Simulation summary

Compound & System & Functional & Remark & Most stable defect charge state with the Fermi energy at the amorphous HfO$_2$ valence-band edge [e] & Stable charge state at the CBM of amorphous HfO$_2$ [e] \\
\hline
V_O near the a-HfO$_2$/a-Al$_2$O$_3$ interface & 1.9 Å deep in a-Al$_2$O$_3$, measured from interface 1 & HSE06 & one site in one model; shallow levels aren't counted; a lower structure may be missing & 2 & 0.00 \\
Si-on-Hf substitutional defect near the amorphous HfO$_2$/amorphous SiO$_2$ heterointerface & a-HfO$_2$ side, 0.3 Å from interface 2, site with 7 O nearest neighbors & TASK & one site in one model; shallow levels aren't counted & 2 & -2 \\